{"formula": "KP", "sg": "P212121", "xc": "PBEsol+D3(BJ)", "calculated minimum direct band gap [eV]": 1.043}
{"formula": "Zr3Ni4Sb2As2", "sg": "Fmm2", "case": "neutral arsenic antisite on the antimony site (AsSb), supercell size: 33 atoms, reference: pure elements", "xc": "r2SCAN+rVV10", "ΔEf [eV]": -0.3}
{"formula": "UAs (uranium arsenide)", "sg": "Pm-3m", "case": "(110)-oriented surface, 14.6 Å slab", "xc": "DFT-PBEsol", "surface formation energy [J m-2]": 1.2}
{"formula": "MgZn2Te3 (magnesium zinc telluride)", "sg": "Cmc21", "case": "(110)-oriented surface, 12.8 Å slab", "xc": "DFT-PBEsol", "valence band maximum below the vacuum level [eV]": 5.5}
{"formula": "intermetallic Pt4Ag", "sg": "C2/m", "case": "(001)-oriented surface, 12.0 Å slab", "xc": "TASK", "workfunction [eV]": 5.5}
{"formula": "Tl3CO3F", "sg": "P63/m", "case": "Si substituting for C, 1 in 4", "xc": "DFT-HSE06", "calculated largest eigenvalue gap in the neighborhood of the Fermi level [eV]": 3.469, "calculated occupied-unoccupied gap [eV]": 3.469}
{"formula": "intermetallic Zn2Al7", "sg": "P-31m", "case": "(10-10)-oriented surface, 8.5 Å slab", "xc": "MACE-MPA-0 (machine-learned potential)", "surface formation energy [J m-2]": 0.8}
{"formula": "BaIr4Si4", "sg": "I4/m", "case": "(001) surface, 8.2 Å film", "xc": "r2SCAN+SOC", "N(E) within ~0.2 eV of EF [states/eV per atom]": 0.490}